According to RPBE//r²SCAN+rVV10, the reaction Zn* + 2 F* + 2 H(Me2amd)(g) → Zn(Me2amd)2(g) + 2 HF(g) (Me2amd = N,N'-dimethylacetamidinate) at the added Zn atom (originally bonded to 5 F) on ZnF2(110) with one added ZnF2 unit (1.65 nm² cell) (remark: r2SCAN+rVV10 missed its lab check on which materials etch) has an overall reaction energy per atom removed of 1.05 eV.
According to r²SCAN-D4//ωB97X-D3(BJ), CuI + BCl₃ → CuCl + BCl₂I (gas-phase ligand exchange) (remark: not checked against measurements) has a ΔrH(298 K) of 70.1 kJ mol⁻¹.
At the DFT-r2SCAN level, an O atom (bonded to 2 In and 2 Zn; 2.43 Å from the defect) at an O vacancy (charge +2; the missing O was bonded to 3 In and 1 Zn; nearest metals In at 2.2 Å, Zn at 2.2 Å, In at 2.5 Å, In at 2.5 Å and Zn at 3.2 Å) in amorphous indium zinc oxide with an atomic In:Zn ratio of 1:2 (remark: such values missed their lab check; a learned potential made the glass; includes a lasting rearrangement of the glass; the sign means little, as η is near 1) shows a C_Q (e²qQ/h) of ¹⁷O of 2.37 MHz and a quadrupolar asymmetry of 0.99.
According to DFT-HSE06, an As atom (bonded to 1 Ga at 2.45 Å, 1 Al at 2.66 Å and 1 In at 2.67 Å; 1.6 Å from the defect's centre; 0.7 Å into the In0.5Ga0.5As from the interface) at an As dangling bond (backed by one Al, one Ga and one In) with added F (charge -1; spin moment 1 μB; 0.3 Å into the In0.5Ga0.5As from the interface) in a stack of Al₂O₃-covered, arsenic-terminated In₀.₅Ga₀.₅As(001) (remark: one small model of the interface; the alloy is an ordered stand-in; the passivant doesn't stay bonded at the defect; the defect has rebonded away from its first site) has an IAO atomic charge of arsenic in the electronic ground state of -0.32 e.
According to r²SCAN+rVV10, Si(100)-(2×1), with one Br on each dimer atom, after replacing 6.8 Br per nm² by F (1.18 nm² cell) has a Q_Bader (mean) of added F bound to 1 Si of -0.87 e and an average F–Si distance for added F with 1 bonded Si neighbours of 1.601 Å.
According to optB88-vdW//rev-vdW-DF2, the reaction Ru(cymene)(chd)* → Ru(chd)* + cymene* on Ru(10-15) precovered with 11.8 H per nm² (1.69 nm² cell, chd: 1,3-cyclohexadiene, cymene: p-cymene) (remark: the same calculation in rev-vdW-DF2 missed its lab check on clean surfaces' barriers; the barrier may be far too high, as the path may not begin at the reactant's lowest pose; the barrier may be far too high, as the top wasn't joined to the reactant; no saddle, as the path falls straight to the products) has an E_max(proposed path) − E(gas-phase reactant) of -2.94 eV.
According to DFT-r2SCAN, S substituting for Si at the metastable form of the coincidence interface of Si-terminated NiSi2(111) with N-terminated TiN(111) (substitutional solute on the Si sublattice at 2.0 Å from the interfacial plane, 0.88 nm² per solute, 7:12 supercell matching, rotation 10.9°, in-plane strain in TiN of -2.8% and -2.8%) (remark: not checked against measurements; an idealized interface, with no sites tried inside the TiN; the clean interface may be only metastable; the solute relaxes over 1 Å off that site) has a segregation energy relative to a substitutional site in bulk NiSi₂ (negative = favorable segregation) of -1.03 eV.
According to RPBE//rev-vdW-DF2, the reaction CH3* → CH2* + H* on Si-terminated tetragonal WSi2(112) precovered with 4.8 CH3 per nm² (supercell area of 1.24 nm²) (remark: the surface itself rearranges) has a forward activation barrier from the adsorbed reactant of 0.64 eV, a reverse activation energy relative to the separately adsorbed products of 0.79 eV and a coverage-induced shift of the transition-state energy from its clean-surface value, both relative to the gas phase of 0.51 eV.
At the DFT-r2SCAN level, an O atom (bonded to 2 Ga and 1 Zn; 3.81 Å from the defect) at an O vacancy (charge +2; the missing O was bonded to 4 Zn; nearest metals Zn at 2.4 Å, Zn at 2.8 Å, Zn at 3.0 Å, Zn at 3.1 Å and Ga at 3.6 Å) in amorphous mixed oxide of indium, gallium and zinc in the atomic proportions 1:3:6 (remark: such values missed their lab check; a learned potential made the glass; includes a lasting rearrangement of the glass) shows a C_Q (e²qQ/h) of ¹⁷O of 5.15 MHz and a quadrupolar asymmetry of 0.23.
According to ωB97M-V//ωB97X-D3(BJ), the gas-phase ligand exchange PtH(MeCp)(CH3)2 + SiH4 → PtH2(MeCp)(CH3) + SiH3CH3 (remark: not checked against measurements) has a ΔrH(298 K) of -63.4 kJ mol⁻¹, a Gibbs free energy of the products relative to the reactants at 100 °C and 1 bar of -66.9 kJ mol⁻¹, a Gibbs free energy of the products relative to the reactants at 200 °C and 1 bar of -68.2 kJ mol⁻¹, a Gibbs free energy of the products relative to the reactants at 300 °C and 1 bar of -69.5 kJ mol⁻¹ and a Gibbs free energy of the products relative to the reactants at 400 °C and 1 bar of -70.9 kJ mol⁻¹.
According to harmonic transition-state theory on RPBE//rev-vdW-DF2, the reaction Ru(chd)(CO)3* → Ru(cyclo[CH2CHCHCHCHCH])(CO)3* + H* on Al-terminated RuAl(100) precovered with 16.1 H per nm² (1.61 nm² cell, chd: 1,3-cyclohexadiene) (remark: any barrier to entering the layer is left out; may be too fast, as any rise to the separated fragments isn't counted) has a log10 of the reactive sticking coefficient at 300 °C, neglecting site blocking by the layer of -16.4.
At the ωB97M-V//ωB97X-D3(BJ) level, gaseous WHEt5 (name: pentaethylhydridotungsten) (remark: not checked against measurements) shows a vertical IE of 8.45 eV, an AIE (cation rearranges) of 5.52 eV, a vertical electron affinity of 0.40 eV, an adiabatic electron affinity (rearranged anion) of 1.27 eV and a VDE of the rearranged anion of 1.67 eV.
At the rev-vdW-DF2 level, Rh(cod)Cp adsorbed on Rh(100) (cod: 1,5-cyclooctadiene) (remark: this method missed its lab check) shows a formation energy (against Rh(cod)Cp(g)) of -1.98 eV and a ΔEf (vs. Rh(s), CH₄(g), H₂(g)) of 11.95 eV.
At the DFT-r2SCAN level, the tellurium-vacancy pair (TeAs–VGa) in ZB gallium monoarsenide (lowest-energy configuration for each charge state) shows a lowest eigenvalue of the elastic dipole tensor in charge state -2, with the Fermi level at the VBM (positive for lattice expansion) of -3.4 eV, an intermediate principal value of the force dipole tensor (elastic dipole, positive for dilation of the crystal) in the -2 charge state, EF at the valence band top of -1.6 eV and an elastic dipole tensor, max. principal value (q = -2, EF at VBM, > 0 for expansion) of -1.6 eV.
At the B3LYP-D4/C-PCM level, the first transition state in the aqueous cleavage of the Si-O bond of Si(OH)3-OAl(OH)3⁻ (a cluster model of a silicate of Al) by H3PO4 (3 further explicit waters, etchant at 1 mol/L, associative path; at this point: Si-O forms) shows an imaginary-mode frequency νi (magnitude) of 151 cm⁻¹.
According to DFT-r2SCAN, Ge-alloyed polar Pca2₁ Hf₀.₂₅Zr₀.₇₅O₂ with Ge on 3.12% of cation sites (zero stress, one Zr₂₄Hf₇GeO₆₄ SQS supercell, coherent switching, oxygen moving across the cation planes, Pbcm pathway) (remark: the same calculation in r2SCAN+rVV10 missed its lab check; real films switch at far lower fields) has an intrinsic coercive field from max. dE/dP along the path, forward switching of 15.9 MV/cm and an intrinsic coercive field for backward switching, from the steepest slope of the energy path of 16.0 MV/cm.
According to HSE06-D3//r²SCAN+rVV10, H₂O₂ on hydroxylated β-Ga₂O₃(010) with 5.8 nm⁻² terminal and 5.8 nm⁻² bridging OH (molecularly adsorbed at 0.73 per nm²) (remark: not checked against measurements) has an E_slab+ads − E_slab − E_ads,free of -0.98 eV.
According to HISS, substitutional Ga_Si near the interface of SiO₂ on a Si₃N₄ substrate (at a depth of 1.1 Å in amorphous SiO₂ from interface 2, with 1 N and 3 O nearest neighbors) (remark: one site in one model; the same calculation in HSE06 missed its lab check) has a thermodynamic charge-state transition energy (0/-1) measured from the valence band top of amorphous Si₃N₄ of 0.52 eV.
At the r²SCAN+rVV10 level, the band of the skeletal bend at N bonded to two C and two Ga (mixed with the skeletal bend at Ga bonded to four N; the lower in wavenumber of 2 such; one mode per cell) at the reacting site after the step Hf(NMe2)4 → Hf(NMe2)3* + NMe2* on bare (101̄0) facet of GaN (1.0 nm² surface cell) (remark: not checked against measurements; the product may have lower forms) shows an infrared band strength per cell for out-of-plane polarisation of 0.0 km/mol.
According to r²SCAN+rVV10, Y,Mo-codoped polar orthorhombic HfO₂ (Pca2₁) with 6.25% Y and 3.12% Mo on the cation sites (zero stress, single Hf₂₉Y₂MoO₆₄ SQS cell, homogeneous polarization switching with polar and spacer layers interchanged) (remark: another path to the same state is lower) has a V‡ per cation site of 35.53 Å³ and a calculated bandgap (at the transition state) of 2.61 eV.
At the ωB97M-V//r²SCAN+rVV10 level, HCOOH-adsorbed hydroxylated m-HfO₂ (001) surface, 7.6 bridging OH groups/nm² (molecularly adsorbed at 0.95 per nm²) (remark: not checked against measurements; at best metastable, as a reacted form is lower in r2SCAN+rVV10) shows an E_slab+ads − E_slab − E_ads,free of -1.21 eV.
According to PW6B95-D3(BJ)//ωB97X-D3(BJ), the abstraction RhH(CO)₄(g) + CF₃(g) → Rh(CO)₄(g) + CHF₃(g) (remark: the same calculation in ωB97M-V missed its lab check on activation energies) has a ΔH‡ (298 K, doublet path, vs. separated reactants) of -4.0 kJ mol⁻¹.
According to ωB97M-V/SMD//B3LYP-D4, the aqueous cleavage of the B-O bond of B(OH)2-OSi(OH)3 (a cluster model of borosilicate glass) by H3PO4 (6 further explicit waters, etchant at 1 mol/L, associative path) (remark: this method missed its lab check) has an in vacuo electronic energy contribution to the free energy of activation at 25 °C of -64.2 kJ mol⁻¹, a contribution of implicit solvation to the free energy of activation at 25 °C of 43.3 kJ mol⁻¹, a ZPE correction to the activation free energy at 25 °C of 13.0 kJ mol⁻¹, a thermal enthalpy component of the free energy barrier at 25 °C of -3.7 kJ mol⁻¹ and an activation entropy term −TΔS‡ at 25 °C of 65.9 kJ mol⁻¹.
At the PBEsol ΔSCF on HSE06 geometries level, an O atom (bonded to 3 Hf at 2.01 to 2.14 Å; 2.9 Å from the defect's centre; 2.4 Å into the amorphous HfO2 from the interface) at an O vacancy with added 2 H (charge 0; 0.6 Å into the amorphous HfO2 from the interface) in a stack of amorphous HfO₂/amorphous SiO₂ heterostructure (remark: atoms' shifts narrowly missed their lab check; one small model of the interface; includes a wider rearrangement of the stack) shows an oxygen 1s binding energy minus its average over the interior of the amorphous HfO₂ lacking the defect of -0.03 eV, an initial-state (IS) core-level shift ΔEIS of O 1s, with the mean binding energy inside the defect-free amorphous HfO₂ taken as zero of -0.08 eV and a total minus initial-state O 1s BE shift, both measured from the mean line inside the amorphous HfO₂ with the defect absent of 0.05 eV.